Computed values

IrMg2Zn2 (C2/c), (001) surface, film thickness 9.9 Å
functional: r²SCAN
mean nearest-neighbour (NN) spacing: 2.595 Å
separation of the film's two opposite outermost atomic planes: 8.694 Å
smallest interatomic separation: 2.462 Å

Nb2CrFe3 (P63/mmc), (10-10) surface, 8.3 Å film
functional: GGA-PBEsol
mean nearest-neighbour (NN) spacing: 2.443 Å
separation of the film's two opposite outermost atomic planes: 6.910 Å
smallest interatomic separation: 2.273 Å